Calculated properties

DFT-HSE06 gives Ir_Al in aluminum nitride (charge +1, spin 1/2, about C1 symmetry, nucleus: Al with 4 N at 1.87 to 1.88 Å, 3.25 Å from the atom with the most spin) (remark: the sign means little, as η is near 1) a ²⁷Al CQ of 2.29 MHz and an asymmetry parameter η of 0.92.
DD-PBE0 on HSE06 geometries predicts that Ru_Al in α-alumina (R3̄c) (charge -2, spin 1/2, about C1 symmetry, nucleus: Al with 6 O at 1.75 to 2.02 Å, 3.53 Å from the atom with the most spin) (remark: this charge is never the stable one) has a ²⁷Al CQ of -8.91 MHz and a Voronoi atomic spin population ρ of 0.001 electrons.